Simulation summary

Cd1 Mn1 Te2 (space group Cm, monoclinic) (uniaxial strain ∥ [010]: +0.75%) was studied in PBEsol, where its magnetization M equals 0.00 μ_B/atom.

gadolinium monobismuthide (space group Fm3̄m, cubic) ((111) plane strained biaxially by +1.6%, remaining dimensions unchanged) was studied in LDA, where its magnetization M equals 3.52 μ_B/atom.

Co2 Mn1 Ni1 (space group Pmm2, orthorhombic) was studied in RPBE, where its magnetization M equals 1.62 μ_B/atom.

Within PBE+U, F2 Li1 Mn2 N2 (space group Cm, monoclinic) (+1% equibiaxial strain in (001)) (remark: not the ground state) is found to have a magnetization M of 1.00 μ_B/atom.